Simulation summary

Ti₃SiO₈ (Cmmm, no. 65), [010]–[100] shear strain: +2.4% by RPBE => calculated minimum vertical band gap 1.543 eV
ordered W₀.₅Mo₀.₅S₂ (P-6m2, no. 187), (0001) in-plane biaxial strain of +1.5% by PBE+D3(BJ) => minimum optical phonon frequency ω_min at the Γ point (imaginary modes negative) 32.96 cm⁻¹, mean electronic dielectric constant ε_∞ 12.38
Sc6VTe2 (P-62m) by SCAN (remark: doubtful: it includes the strain energy of another functional's geometry) => ΔH_f -0.59 eV/atom
CaSrZr₂O₆ (Amm2, no. 38) by MACE-MPA-0+D3(BJ) (machine-learned potential) => ΔH_f -3.39 eV/atom